Calculations on Re2S2SeTe [P3m1, #156] with PBE+D3(BJ) yield a volume of 19 A^3/atom.